Simulation summary

ωB97X-D3(BJ) gives gaseous (SiH2O)3 (name: cyclotrisiloxane) a R_Si–O of 1.641 Å and a R_Si–H of 1.477 Å.